Simulation summary

Calculations on Al2 Bi1 O6 Sc1 (space group R3) with MACE-MPA-0 (machine-learned potential) yield an elastic stiffness constant C44 of 66.71 GPa, an isotropic Poisson ratio (VRH) of 0.313, a speed of sound (longitudinal, polycrystalline) of 6.471 km s⁻¹, a transverse wave speed cT in a polycrystalline solid of 3.378 km s⁻¹ and a ΘD (elastic) of 502.0 K. With RPBE, we obtain for Cu1 Mg1 Se2 (space group R3m) (-1% uniaxial strain along [0001]) a DOS within ~0.2 eV of EF of 0.731 states/eV per atom, a Fermi-surface average of vF of 3.006 10⁵ m/s, an E_strain of 0.111 meV/atom and a σ (uniaxial, tension positive) of -0.450 GPa. With PBE, we obtain for NaLiCl2 (space group R-3m) (remark: without LO-TO splitting) a highest phonon wavenumber at q = 0 (without LO–TO splitting) of 304 cm-1. Calculations on ordered In0.25Ga0.75P (space group R3m) (+0.8% biaxial strain in the (11-20) plane) with PBEsol yield a calculated energy gap of 0.90 eV. Calculations on ordered Ge0.5Si0.5O2 (space group Imm2) (at 7.5 GPa) with r2SCAN yield a V/N of 15.6 Å^3/atom. With PBEsol, we obtain for ordered Ge0.125Sn0.875 (space group P-43m) (+1.6% uniaxial strain along [110]) a V/N of 33.3 Å^3/atom. Calculations on N3 Ti2 Zr1 (space group P-3m1) (+0.75% uniaxial strain along [0001]) with PBE yield a V/N of 10.5 Å^3/atom. With r²SCAN+D3(BJ), we obtain for Al1 B3 N4 (space group Imm2) (remark: doubtful) a harmonic mean of the directional hole effective masses of 1.062 m_e. Calculations on Ga2 In2 P1 Sb3 (space group R3m) (-1% biaxial strain in the (0001) plane) with PBEsol+D3(BJ) (remark: doubtful: it includes the strain energy of another functional's geometry) yield an E_strain of -9.024 meV/atom. Calculations on Ag1 Li2 Nb1 O4 (space group P-6m2) with PBEsol yield a calculated density of 4.548 g/cm³, a nearest-neighbor distance averaged over all atoms of 1.992 Å, an a-axis length of 3.504 Å, a cell length c of 9.566 Å and an average distance from the Ag site to its 3 nearest neighbors of 2.023 Å. Calculations on As1 Nb4 P5 Ta2 (space group Imm2) (+3% uniaxial strain along [001], other dimensions held) with PBEsol yield an E_strain of 10.97 meV/atom and a σ (uniaxial, tension positive) of 7.628 GPa. With r²SCAN+D4, we obtain for ordered InP0.5As0.5 (space group I-42d) (+0.5% uniaxial strain along [001]) a calculated minimum direct band gap of 0.596 eV.